Simulation summary

crystal, case, theory, remark, decadic logarithm of the reactive sticking coefficient at 300 °C in the absence of blocking by the layer
elementary step N2* → 2N* on Mo(110) in the presence of 5.3 CN* per nm², slab cell with a surface area of 1.12 nm², harmonic transition-state theory on optB88-vdW//rev-vdW-DF2, "the same calculation in rev-vdW-DF2 missed its lab check on clean surfaces' barriers; the layer rearranges into a higher form than its reference, and a lower one may exist; any barrier to entering the layer is left out", -4.7
reaction Ru(EtCp)(dmpd)* → Ru(dmpd)* + (EtCp)* on Ru(0001) precovered with 1.3 (EtCp) per nm², "1.59 nm² cell, dmpd: 2,4-dimethylpentadienyl", harmonic transition-state theory on optB88-vdW//rev-vdW-DF2, "the same calculation in rev-vdW-DF2 missed its lab check on clean surfaces' barriers; any barrier to entering the layer is left out; DFT didn't follow the whole path; the saddle is mainly another motion than the bond's breaking; may be too fast, as any rise to the separated fragments isn't counted", -3.1